| formula | system | method | remark | result |
|---|---|---|---|---|
| Mo(OH)(ads) → MoO(ads) + H(ads) on the Mo(321) surface | - | harmonic transition-state theory on r2SCAN+rVV10//rev-vdW-DF2 | the same calculation in rev-vdW-DF2 missed its lab check on barriers | log10 kf(200 °C) in s⁻¹ 3.9; log10 kf(300 °C) in s⁻¹ 5.5; log10 kf(400 °C) in s⁻¹ 6.7; log10 of the reverse rate constant in s⁻¹ at 300 °C, per site at unit coverages -6.2 |
| CH3C(C)C(C)CHCHCC(ads) → CH2C(C)C(C)CHCHCC(ads) + H(ads) on the Ru(0001) surface | - | harmonic transition-state theory on optB88-vdW//rev-vdW-DF2 | the same calculation in rev-vdW-DF2 missed its lab check on barriers | log10 kf(200 °C) in s⁻¹ 4.8; log10 kf(300 °C) in s⁻¹ 6.2; log10 kf(400 °C) in s⁻¹ 7.2; log10 of the reverse rate constant in s⁻¹ at 300 °C, per site at unit coverages 5.6 |
| splitting of surface-bound PF into adsorbed fluorine and phosphorus atoms on Al/Rh-terminated RhAl(110) | - | harmonic transition-state theory on rev-vdW-DF2 | this method missed its lab check on barriers; the path may rise further; only an estimate, as no saddle converged | log10 kf(200 °C) in s⁻¹ 10.2; log10 kf(300 °C) in s⁻¹ 10.6; log10 kf(400 °C) in s⁻¹ 10.9; log10 of the reverse rate constant in s⁻¹ at 300 °C, per site at unit coverages 9.3 |
| dissociation of BH2OC(CF3)(CHC(CF3)(O))* into hfac* and BH2* on the Ir(211) surface | hfac: hexafluoroacetylacetonate | harmonic transition-state theory on r2SCAN+rVV10//rev-vdW-DF2 | the same calculation in rev-vdW-DF2 missed its lab check on barriers; a bond is so stretched that an adsorbate may be little more than its pieces; a lower path, on which other bonds change too, may exist; the barrier may be far too high, as the path may not begin at the reactant's lowest pose; further bonds break past the saddle | log10 kf(200 °C) in s⁻¹ 4.4; log10 kf(300 °C) in s⁻¹ 5.9; log10 kf(400 °C) in s⁻¹ 6.9 |
| bond scission of adsorbed CHOH that gives CH* and OH* on the Al-terminated (110) surface of Al3Ti | - | harmonic transition-state theory on r2SCAN+rVV10//rev-vdW-DF2 | the same calculation in rev-vdW-DF2 missed its lab check on barriers | log10 kf(200 °C) in s⁻¹ 12.7; log10 kf(300 °C) in s⁻¹ 12.8; log10 kf(400 °C) in s⁻¹ 12.8; log10 of the reverse rate constant in s⁻¹ at 300 °C, per site at unit coverages -5.2 |
| the reaction Rh(acac)(cod)* → Rh(cyclo[CH2CH2CHCHCH2CHCHCH])(acac)* + H* on Rh(111) precovered with 10.2 Si per nm² | 1.57 nm² cell, acac: acetylacetonate, cod: 1,5-cyclooctadiene | harmonic transition-state theory on rev-vdW-DF2 | this method missed its lab check on clean surfaces' barriers; a bond is so stretched that an adsorbate may be little more than its pieces; an adsorbed state may be short-lived; the barrier may be far too high, as the path may not begin at the reactant's lowest pose; the surface itself rearranges; only an estimate, as no saddle converged; may be too fast, as any rise to the separated fragments isn't counted | log10 kf(200 °C) in s⁻¹ 0.6; log10 kf(300 °C) in s⁻¹ 2.8; log10 kf(400 °C) in s⁻¹ 4.3 |
| bond scission of adsorbed SiH2N(CH3)2 that gives N(CH3)2* and SiH2* on Si-terminated C54-type TiSi2(111) | - | harmonic transition-state theory on optB88-vdW//rev-vdW-DF2 | the same calculation in rev-vdW-DF2 missed its lab check on barriers | log10 kf(200 °C) in s⁻¹ 6.9; log10 kf(300 °C) in s⁻¹ 8.2; log10 kf(400 °C) in s⁻¹ 9.0; log10 of the reverse rate constant in s⁻¹ at 300 °C, per site at unit coverages 10.3 |
| CHCCHCO(ads) → CCCHCO(ads) + H(ads) on the Co(0001) surface | - | harmonic transition-state theory on r2SCAN+rVV10//rev-vdW-DF2 | the same calculation in rev-vdW-DF2 missed its lab check on barriers; its magnetic state may differ from rev-vdW-DF2's | log10 kf(200 °C) in s⁻¹ 1.0; log10 kf(300 °C) in s⁻¹ 3.2; log10 kf(400 °C) in s⁻¹ 4.8; log10 of the reverse rate constant in s⁻¹ at 300 °C, per site at unit coverages 5.8; common logarithm of the reaction probability per molecule striking the surface from the gas at 300 °C 0.0 |